First-principles data

At the DFT-LDA level, a neutral Mg vacancy (site 1 of 2) in Mg2GeSiN4 (Pc) (32-atom cell) shows a net spin moment of the cell of 2 μB and a largest spin moment on one atom of 0.453 μB.

At the PBEsol+U level, V substituting for W in 2H-WSe2 (P63/mmc) (1 in 8) (remark: doubtful: the moment doesn't fit the electron count, so bands are partly filled on this k-mesh) shows a net spin moment of the cell of 0.747 μB and a largest spin moment on one atom of 0.862 μB.

According to DFT (PBEsol), bismuth replacing sulfur (Bi(S)) (site 2 of 2) in Zn3SSeTe (P3m1, no. 156) (1 in 6) (remark: doubtful: the moment doesn't fit the electron count, so bands are partly filled on this k-mesh) has a net spin moment of the cell of 0.508 μB and a largest spin moment on one atom of 0.067 μB.

According to DFT (PBEsol), Al substituting for Si (site 2 of 2) in SnGeSiN4 (Pm) (1 in 4) (remark: doubtful) has a net spin moment of the cell of 0.016 μB and a largest spin moment on one atom of 0.002 μB.